Simulation summary

r2SCAN+rVV10 gives the Ti5Si4(001)/Ba2ZrO4(001) interface (remark: this method failed a lab check: work of separation) a work of separation of 1.36 J/m².

dielectric-dependent PBE0 predicts that amorphous Ti0.9Zr0.1O2 on top of GaN (remark: a learned potential made the glass) has a calculated insulator gap of 4.836 eV.

r2SCAN+rVV10 with HSE06 band edges gives a TaB2(10-12)/CdGeAs2(101) stack (remark: this method failed a lab check: a barrier's change between two metals on one substrate) an electron barrier of 0.26 eV and a hole barrier of 0.19 eV.

r2SCAN+rVV10 with HSE06 band edges gives a LiNbO3(11-20)/ZrSe3(001) heterostructure a valence offset (film less substrate) of -2.12 eV and a conduction offset (film less substrate) of 1.96 eV.

r2SCAN+rVV10 gives the YGe(111)/LiF(100) interface (remark: this method failed a lab check: work of separation) a work of separation of 0.43 J/m².

r2SCAN+rVV10 predicts that the ZnTe(110)/cubic CdS(110) interface has a work of separation of 1.06 J/m², a shortest distance across of 2.32 Å and an interface dipole of -0.07 eV.

r2SCAN+rVV10 gives the rhombohedral Al2O3(01-12)/NiSi(001) interface (remark: an idealized interface; this method failed its lab check) an inverse interface capacitance with relaxed ions of -0.8 m²/F and an added equivalent oxide thickness with relaxed ions of -0.3 Å.

r2SCAN+rVV10 predicts that the TiSe2(0001)/ZnSiO3(010) interface (remark: this method failed a lab check: work of separation) has a work of separation of 0.28 J/m².